Calculated properties

Task: estimate the DFT (r2SCAN) result for Ag1 Co1 Ga1 La2 (P2₁/m, no. 11).
Answer: elastic tensor component C44 17.6 GPa, elastic tensor component C55 12.9 GPa, elastic tensor component C66 21.6 GPa, elastic tensor component C15 7.3 GPa, elastic tensor component C25 9.1 GPa and elastic tensor component C35 12.6 GPa

Task: estimate the DFT (r2SCAN) result for ZrMn2Al5 (I4/mmm).
Answer: elastic tensor component C11 210 GPa, elastic tensor component C12 36.0 GPa, elastic tensor component C13 52.4 GPa, elastic tensor component C33 199 GPa, elastic tensor component C44 104 GPa and elastic tensor component C66 99.0 GPa

Task: estimate the DFT (r2SCAN) result for NbRuAu (Cmcm).
Answer: elastic tensor component C11 300 GPa, elastic tensor component C12 175 GPa, elastic tensor component C13 162 GPa, elastic tensor component C22 249 GPa, elastic tensor component C23 151 GPa and elastic tensor component C33 348 GPa

Q: What does DFT (r2SCAN) give for Ca1 Y5 (Amm2, no. 38)?
A: The elastic tensor component C44 is 23.0 GPa, the elastic tensor component C55 is 23.6 GPa and the elastic tensor component C66 is 23.7 GPa.

Q: What does DFT (r2SCAN) give for Ge1 Rh6 V5 (Immm, no. 71)?
A: The elastic tensor component C44 is 141 GPa, the elastic tensor component C55 is 163 GPa and the elastic tensor component C66 is 123 GPa.

Q: What does r²SCAN+U give for Ga1 O3 V1 (Pnma, no. 62)?
A: The elastic tensor component C11 is 451 GPa, the elastic tensor component C12 is 129 GPa, the elastic tensor component C13 is 146 GPa, the elastic tensor component C22 is 249 GPa, the elastic tensor component C23 is 131 GPa and the elastic tensor component C33 is 354 GPa.

Task: estimate the DFT (r2SCAN) result for Cu1 O14 P4 Ru2 (P-1, no. 2).
Answer: elastic tensor component C44 78.3 GPa, elastic tensor component C55 65.2 GPa, elastic tensor component C66 35.4 GPa, elastic tensor component C14 11.8 GPa, elastic tensor component C15 17.2 GPa and elastic tensor component C16 -27.0 GPa

Q: What does DFT (r2SCAN) give for Co1 Pd1 Pt1 (Cmcm, no. 63)?
A: The elastic tensor component C44 is 93.9 GPa, the elastic tensor component C55 is 84.9 GPa and the elastic tensor component C66 is 38.5 GPa.

Task: estimate the DFT (r2SCAN) result for Hf2Cr3Co (C2/m).
Answer: elastic tensor component C11 220 GPa, elastic tensor component C12 72.0 GPa, elastic tensor component C13 97.2 GPa, elastic tensor component C22 150 GPa, elastic tensor component C23 57.1 GPa and elastic tensor component C33 279 GPa

Task: estimate the r²SCAN+U result for SrCoSbO5 (C2/c) (remark: elastically unstable).
Answer: elastic tensor component C46 39.5 GPa

Task: estimate the DFT (r2SCAN) result for Mn6GeSi (Amm2).
Answer: elastic tensor component C11 227 GPa, elastic tensor component C12 45.1 GPa, elastic tensor component C13 20.3 GPa, elastic tensor component C22 180 GPa, elastic tensor component C23 66.7 GPa and elastic tensor component C33 204 GPa

Q: What does DFT (r2SCAN) give for NbWRh6 (P-6m2)?
A: The elastic tensor component C11 is 497 GPa, the elastic tensor component C12 is 186 GPa, the elastic tensor component C13 is 182 GPa, the elastic tensor component C33 is 555 GPa and the elastic tensor component C44 is 125 GPa.